- Sc₄MnLiS₈ (Cm): r²SCAN nearest neighbours (Mn–S) 2.37 Å, nearest neighbours (Li–S) 2.39 Å, nearest neighbours (Sc–S) 2.41 Å